DFT results

ZrO2(001) (monoclinic phase), hydroxylated with 7.5 bridging OH/nm², etch step *Zr + *OH + HI(g) → *Zr-I + H2O(g) (HI turning OH into H2O), in-plane cell area of 1.07 nm² / r2SCAN+rVV10 / product Zr-I bond length (new bond): 3.02 Å